First-principles data

PBEsol+D3(BJ) predicts that Mg6Cd2Zn4Te3Se9 (Pm) (remark: doubtful: it includes the strain energy of another functional's geometry) has an E_f of -0.72 eV per atom. MS0 predicts that tetragonal zircon BiVO4 (I41/amd) has an E_f of -2.04 eV per atom.